First-principles data

Q: What does HSE06 ΔSCF on r2SCAN geometries give for the Mg<sub>Zr</sub>–Vac<sub>O</sub> complex in monoclinic ZrO<sub>2</sub> [P2<sub>1</sub>/c] (charge -2, on the O site with 4 Zr at 2.15 to 2.27 Å, atom: Zr with 6 O at 2.09 to 2.22 Å, 2.1 Å from the defect) (remark: such values missed their lab check, which had only other elements)?
A: The ΔE<sub>B</sub>(Zr 3d) relative to the perfect crystal is -1.57 eV.

Q: What does PBEsol ΔSCF on HSE06 geometries give for a Zr atom (bonded to 1 F at 2.13 Å and 6 O at 2.13 to 2.34 Å; bonded to the added F; 1.6 Å into the orthorhombic Hf0.5Zr0.5O2 from the interface) at an O vacancy with added F (charge 0; spin moment 1 μB; 0.7 Å into the orthorhombic Hf0.5Zr0.5O2 from the interface) in a stack of orthorhombic Hf0.5Zr0.5O2(100) on amorphous SiO2 (remark: atoms' shifts narrowly missed their lab check; one small model of the interface; the alloy is an ordered stand-in; the mean of any spin-split line)?
A: The ΔBE (Zr 3d, same atom, with defect minus without) is -0.85 eV.

Task: estimate the r2SCAN ΔSCF on HSE06 geometries result for a Zr atom (bonded to 7 O at 2.00 to 2.57 Å; 4.2 Å from the defect's centre; 2.9 Å into the amorphous ZrO2 from the interface) at interstitial H (charge -1; 3.1 Å into the amorphous ZrO2 from the interface) in a stack of a-ZrO<sub>2</sub>-coated a-SiO<sub>2</sub> (remark: atoms' shifts narrowly missed their lab check; one small model of the interface).
Answer: ΔBE (Zr 3d, same atom, with defect minus without) -0.05 eV

Task: estimate the HSE06 ΔSCF result for a Zr atom (bonded to 1 H at 2.01 Å and 7 O at 2.08 to 2.48 Å; bonded to the added H; 4.9 Å into the amorphous ZrO2 from the interface) at interstitial H (charge -1; 5.2 Å into the amorphous ZrO2 from the interface) in a stack of a-ZrO<sub>2</sub>-coated a-Al<sub>2</sub>O<sub>3</sub> (remark: atoms' shifts narrowly missed their lab check; one small model of the interface; includes a wider rearrangement of the stack).
Answer: Zr 3d binding energy shift relative to the average inside the defect-free amorphous ZrO<sub>2</sub> -0.51 eV

Task: estimate the r2SCAN ΔSCF on HSE06 geometries result for a Zr atom (bonded to 5 O at 1.98 to 2.20 Å; 8.6 Å from the defect's centre; 0.7 Å into the amorphous SiO2 from the SiO2/ZrO2 interface nearest the channel's upper face) at interstitial H (charge +1; 0.9 Å into the Si from the Si/SiO2 interface at the channel's upper face) in a stack of ZrO<sub>2</sub>/SiO<sub>2</sub> on a (001)-oriented silicon substrate (remark: atoms' shifts narrowly missed their lab check; one small model of the interface; a final state kept from drawing electrons into an empty level; without the defect, a final state kept from drawing electrons into an empty level).
Answer: ΔBE (Zr 3d, same atom, with defect minus without) 0.06 eV